trigonal In<sub>2</sub>GaTe<sub>3</sub> [P-3m1], neutral H<sub>i</sub>, cell size N<sub>atoms</sub> = 24 by DFT (r2SCAN) -> density of states within about 0.4 eV of the Fermi energy 0.375 states/eV per atom
orthorhombic TiNiAl<sub>4</sub> [Amm2], (010) surface, film thickness 7.8 Å by DFT (LDA) -> work function φ 4.15 eV
cubic boron arsenide, (110) surface, film thickness 20.4 Å by PBE+D3(BJ) -> ionization energy 4.93 eV
SnPtS2Se2 [Pm], sheet, 3 layers by rev-vdW-DF2 (remark: doubtful) -> ionization energy 6.21 eV
Mg5In [P-62m], neutral In-on-Mg antisite (next to 2 In and 10 Mg), 36-atom cell, Mg-rich by DFT (PBE) (remark: doubtful: it includes the strain energy of another functional's geometry) -> ΔE<sub>f</sub> 0.17 eV
hexagonal TaSiC<sub>2</sub> [P6<sub>3</sub>mc], neutral V<sub>C</sub> (4-fold site), cell size N<sub>atoms</sub> = 32 by DFT (PBEsol) -> mean outward NN displacement Δr around the defect -0.024 Å, greatest distance moved by any host atom 0.449 Å
Cd5ZnS3Se3 [P3m1], neutral S vacancy (site 1 of 3), 48-atom cell, from the pure elements by PET-OMAD-S (machine-learned potential) -> ΔE<sub>f</sub> 2.67 eV
rhombohedral Ta<sub>2</sub>CS [R-3m], (11-20) surface, film thickness 11.3 Å by DFT (r2SCAN) -> surface energy γ 2.14 J m-2
trigonal GaAlNAs [P3m1], neutral V<sub>As</sub> (next to 3 Al and 1 Ga), 32 atoms per supercell, pure elements as reference by DFT (PBEsol) -> ΔE<sub>f</sub> 1.26 eV
trigonal MgHgSe<sub>2</sub> [P3m1], (11-20) surface, film thickness 6.4 Å by HSE06@PBE -> ionization energy 6.27 eV
L12 PdCu<sub>3</sub>, Pt<sub>Pd</sub>, site fraction 1/8 by DFT (PBE) -> density of states within about 0.4 eV of the Fermi energy 0.375 states/eV per atom
rhombohedral Sb<sub>2</sub>Se<sub>2</sub>Te [R-3m], sheet, 1 ML by PBE0@PBE -> ionization energy 6.00 eV
LiGaS2 [Pna21], (010) surface, 7.9 Å film by PET-OMAD-S (machine-learned potential) -> surface energy γ 0.50 J m-2
rhombohedral Mg<sub>2</sub>CdZnO<sub>4</sub> [R3m], Ga<sub>Zn</sub>, site fraction 1/4 by DFT (PBE) -> unit cell dimension a 3.100 Å, c-axis lattice parameter 31.18 Å, average nearest-neighbor distance at the 6-coordinate dopant site 2.079 Å, per-atom volume change ΔV/V<sub>0</sub> 0.762 %
orthorhombic Ir<sub>2</sub>Co<sub>3</sub> [Immm] by DFT (r2SCAN) -> density of states within about 0.2 eV of the Fermi energy 1.089 states/eV per atom, spin polarisation of the electronic states near the Fermi level -34.84 %, highest spin magnetic moment among all atomic sites 1.992 Bohr magnetons
YMn6SnSi3Ge2 [P-6m2, hexagonal] by DFT (r2SCAN) -> density of states within about 0.4 eV of the Fermi energy 0.403 states/eV per atom, spin polarisation of the electronic states near the Fermi level -18.69 %, highest spin magnetic moment among all atomic sites 2.411 Bohr magnetons